DFT results

O-covered W(110) (0.50 ML, threefold sites, 2×1), surface W atom (bonded to H, O and 10 W, and to O of the adsorbate; 1.1 Å below the adsorbate-free surface's top heavy atom) beside the adsorbed product of the step H2O → OH* + H* (H2O dissociates at a bond to H), θ = 0.88 nm⁻² by PBEsol ΔSCF on r2SCAN+rVV10 geometries (remark: its lab check passed, but had no case like this; the product may have lower forms) -> core-level W 4f7/2 binding energy (from the Fermi level, calibrated to one measured line) 31.72 eV, core-level W 4f7/2 binding-energy shift (relative to the substrate's own line) 0.33 eV